Computed values

Task: estimate the HSE06 result for GeSiTe$_3$ (P-1, no. 2).
Answer: calculated minimum direct band gap 1.67 eV